Within r2SCAN+rVV10, Na2Y2ZrSe6 in C2/m is found to have a formation energy of -1.9 eV per atom. RbAgCeF6 in P312 was studied in r2SCAN, where its formation energy equals -3.1 eV per atom. Sr2PuS4 in Pbam was studied in r2SCAN+rVV10, where its formation energy equals -2.2 eV per atom. LaHfGe in I4/mmm was studied in r2SCAN, where its formation energy equals -0.7 eV per atom. Na2Sr(CO3)2 in R-3 was studied in r2SCAN, where its formation energy equals -2.1 eV per atom. Within r2SCAN+rVV10, LuInI6 in C2 is found to have a formation energy of -1.1 eV per atom. Ta2Fe3Pt4 in C2/m was studied in r2SCAN, where its formation energy equals -0.5 eV per atom. Within r2SCAN, Ba2Au15Sn2 in R-3m is found to have a formation energy of -0.3 eV per atom. Within r2SCAN, CaAl2 in Imma is found to have a formation energy of -0.3 eV per atom. In the lab, CaAl2 (Fd-3m) shows a formation enthalpy of -100 kJ/mol. Sc5Ag4Si6 in Immm was studied in r2SCAN, where its formation energy equals -0.5 eV per atom. Sc6MnCo2 in Immm was studied in r2SCAN, where its formation energy equals -0.1 eV per atom. Within r2SCAN+U, Na2MnNpCl8 in P2/m is found to have a formation energy of -2.0 eV per atom. Within r2SCAN, YbHg3 in P63/mmc is found to have a formation energy of -0.4 eV per atom. Li2CaLaF8 in I-4 was studied in r2SCAN, where its formation energy equals -3.5 eV per atom. SrIn2UBr8 in P-1 was studied in r2SCAN+U, where its formation energy equals -1.5 eV per atom. Within r2SCAN, KCuMnS3 in P21/m is found to have a formation energy of -0.9 eV per atom.